GGA-PBEsol run on ordered Al₀.₅In₀.₅CuO₂ in P3̄m1, no. 164, -1.6% equibiaxial strain in (0001) (remark: without LO-TO splitting) finished: top zone-centre optical mode = 756 cm-1